Calculations on Hf-doped MgZnO$_2$ (Pmc2₁), 12.5% Hf_Mg, 2.6×10²¹ cm⁻³ (ordered alloy, periodic neutral dopants, undoped r2SCAN lattice, site symmetry m, no SOC) with TASK on r2SCAN geometries (remark: not checked against measurements; the host is distorted throughout the cell) yield a mean energy of the Hf d level in the conduction band relative to the VBM of 7.50 eV, a bottom of the Hf d level in the conduction band, measured from the valence band maximum of 5.93 eV, an upper edge of the Hf d level in the conduction band relative to the VBM of 11.56 eV, a fractional occupancy f of the Hf d resonance in the conduction band of 0.0 % and a fraction of the conduction-band Hf d level localized on Hf of 42 %.